Q: What does ωB97X-D3(BJ) give for gaseous YF (name: yttrium monofluoride)?
A: The Y–F distance is 1.942 Å.

Q: What does ωB97X-D3(BJ) give for gaseous YFCl2 (name: dichlorofluoroyttrium)?
A: The Y–F distance is 1.979 Å, the distance from central Y to ligand Cl is 2.448 Å, the θ(Cl–Y–Cl) is 122 ° and the chlorine–yttrium–fluorine angle is 119 °.

Task: estimate the ωB97X-D3(BJ) result for gaseous YF3 (name: yttrium trifluoride).
Answer: distance from central Y to ligand F 2.007 Å and θ(F–Y–F) 120 °

Task: estimate the ωB97X-D3(BJ) result for gaseous YF3⁻ (doublet, anion of: yttrium trifluoride).
Answer: distance from central Y to ligand F 2.047 Å, smallest angle subtended at yttrium by two bonded fluorine atoms 109 ° and maximum F–Y–F valence angle 110 °